Computed values

r2SCAN+rVV10 predicts that monoclinic BiSnS (C2/m) has a theoretical energy band gap of 0.0 eV.
PBEsol gives rhombohedral Cd7S3Te4 (R3m) a formation energy per atom of -0.4 eV atom⁻¹.
r2SCAN gives tetragonal IrCuLa2As2O2 (P-4m2) (-4.5% equibiaxial strain in (001)) an a of 3.960 Å, a unit-cell parameter c of 9.024 Å, a volumetric mass density of 8.396 g cm⁻³, a mean NN distance of 2.396 Å, a d_min(Ir–first shell) of 2.438 Å and a longest Ir–neighbour distance in the first coordination sphere of 2.438 Å.
LDA predicts that trigonal VSnS2Se2 (P-3m1) has a formation energy per atom of -0.6 eV atom⁻¹.
r2SCAN+D3(BJ) predicts that monoclinic C6H8N2 (P21/c) (4.5 GPa) has a frequency of the lowest Γ-point optical mode (negative values denote imaginary frequencies) of 96.72 cm^-1.
HSE06 predicts that tetragonal AlCuCr (I4mm) (remark: not the ground state; doubtful) has a theoretical energy band gap of 0.0 eV.
r2SCAN-L predicts that cubic SrGeH6 (Fm-3m) has an electron effective mass m* of 0.39 m0.
HSE06+D3 predicts that CH6N4O4 (P21/c) (at 4 GPa) has a theoretical Eg (direct) of 3.507 eV.